According to r2SCAN+rVV10, the reaction O-[C3H9Si]* + NiCp2 → O-Ni(C5H5)* + [C3H9Si]C5H5 (NiCp2 = bis(cyclopentadienyl)nickel) at a full inhibitor layer of (dimethylamino)trimethylsilane (bound by SiMe3(NMe2) + H* → SiC3H9* + C2H7N; 2.8 per nm²), less one molecule per cell, on amorphous SiO2 with 4.1 OH/nm² (1.45 nm² periodic slab model) (remark: an unconfirmed saddle; one patch of a glass that a learned potential made; the slab has a lower form) has a reacting Si-C distance at the transition state of 2.06 Å, a reacting Ni-O distance at the transition state of 2.67 Å, a reacting Si-O distance at the transition state of 2.01 Å, a reacting Ni-C distance at the transition state (shortest of 5) of 2.11 Å and a reacting Ni-C distance at the transition state (longest of 5) of 2.58 Å.
According to r2SCAN+rVV10, the reaction O-[C3H9Si]* + InMe3 → O-InMe2* + [C3H9Si]Me (InMe3 = trimethylindium) at a full inhibitor layer of (dimethylamino)trimethylsilane (bound by SiMe3(NMe2) + H* → SiC3H9* + C2H7N; 2.7 per nm²) on amorphous Al2O3 with 7.2 OH/nm² (1.11 nm² periodic slab model) (remark: one patch of a glass that a learned potential made; the slab has a lower form) has a reacting Si-C distance at the transition state of 2.25 Å, a reacting In-O distance at the transition state of 2.17 Å, a reacting Si-O distance at the transition state of 1.78 Å and a reacting In-C distance at the transition state of 2.46 Å.